Calculated properties

## PrH2(111) [Fm-3m]/PtSi(011) [Pnma] junction
r2SCAN+rVV10 results
interfacial work of separation: 2.09 J/m²
shortest distance across the interface: 1.67 Å
ΔΦ (PrH2 relative to PtSi): -2.10 eV

## BaMg2Sb2(0001) [P-3m1]/BaZrO3(110) [Pm-3m] junction
r2SCAN+rVV10 results
interfacial work of separation: 1.02 J/m²
shortest distance across the interface: 1.93 Å
interface dipole potential step ΔV: 0.787 eV

## HfTe2(0001) [P-3m1]/CaMg2Bi2(0001) [P-3m1] junction
r2SCAN+rVV10 results
remark: this method failed a lab check: work of separation
interfacial work of separation: 0.429 J/m²

## CdS(110) [F-43m]/PbSe(100) [Fm-3m] junction
r2SCAN+rVV10 results
interfacial work of separation: 0.390 J/m²
shortest distance across the interface: 2.86 Å
interface dipole potential step ΔV: 0.750 eV

## ZrO2(101) [P4_2/nmc]/Cu2MgSiS4(010) [Pmn2_1] junction
r2SCAN+rVV10 results
interfacial work of separation: 0.871 J/m²
shortest distance across the interface: 2.03 Å
interface dipole potential step ΔV: -0.757 eV

## Mo2C(111) [Pbcn]/Cu(100) [Fm-3m] junction
r2SCAN+rVV10 results
interfacial work of separation: 3.66 J/m²
shortest distance across the interface: 2.05 Å
ΔΦ (Mo2C relative to Cu): -0.564 eV

## Pnnm OsAs2(101) on P42/mnm TiO2(110)
r2SCAN+rVV10 results
interfacial work of separation: 0.969 J/m²
shortest distance across the interface: 1.88 Å
interface dipole potential step ΔV: 0.0180 eV

## HfIr3(110) [Pm-3m]/RhSi(110) [P2_13] junction
r2SCAN+rVV10 results
interfacial work of separation: 4.72 J/m²
shortest distance across the interface: 2.36 Å
ΔΦ (HfIr3 relative to RhSi): -0.353 eV